Al1 F1 Hf1 N2 [P-6m2], (11-20) surface plane, t_film = 10.0 Å
functional: PBE
mean distance to the nearest neighbour: 1.868 Å
distance between the film's outermost nuclei: 11.52 Å
shortest distance between two atoms: 1.727 Å

hafnium titanium oxide HfTiO4 [Pmn2_1], (1 0 0) surface plane, t_film = 5.8 Å
functional: PBEsol
mean distance to the nearest neighbour: 1.836 Å
distance between the film's outermost nuclei: 5.121 Å
shortest distance between two atoms: 1.803 Å

orthorhombic GeS, freestanding sheet, 2-layer-thick film
functional: rev-vdW-DF2
mean distance to the nearest neighbour: 2.435 Å
height between the outermost atoms: 7.907 Å
mean spacing of the layers: 5.290 Å

rutile (TiO2), (0 0 1) surface plane, t_film = 7.4 Å
functional: PBE
mean distance to the nearest neighbour: 1.876 Å
distance between the film's outermost nuclei: 5.944 Å
shortest distance between two atoms: 1.806 Å